First-principles data

Ca2Ni4CuGe3 [P-4m2] / DFT (r2SCAN) / mean net atomic charge of Ca from Bader analysis: 1.40 e / mean net atomic charge of Ni from Bader analysis: -0.40 e / mean net atomic charge of Cu from Bader analysis: -0.16 e / mean net atomic charge of Ge from Bader analysis: -0.35 e